First-principles data

PtMg$_{2}$Sc (001) surface in Cmcm, No. 63 by r2SCAN meta-GGA -> workfunction 3.15 eV
Pd$_{6}$Sr$_{2}$Ge (110) surface in C2/m, No. 12 by r2SCAN meta-GGA -> workfunction 2.92 eV
SmNd$_{4}$N$_{4}$ (31$\bar{2}$) surface in C2/m, No. 12 by r2SCAN meta-GGA -> workfunction 2.57 eV
MnCo2Ga4 in R-3m, (0001) surface by r2SCAN meta-GGA -> workfunction 4.44 eV
ErPd2Ge in Pnma, (100) surface by r2SCAN meta-GGA -> workfunction 3.05 eV
ZrHfN (110) surface in Pmn2$_{1}$, No. 31 by r2SCAN meta-GGA -> workfunction 3.20 eV
AlAcCa (10$\bar{1}$2) surface in P6$_{3}$/mmc, No. 194 by r2SCAN meta-GGA -> workfunction 3.09 eV
Sn$_{3}$GaZr$_{5}$ (10$\bar{1}$0) surface in P6$_{3}$/mcm, No. 193 by r2SCAN meta-GGA -> workfunction 4.34 eV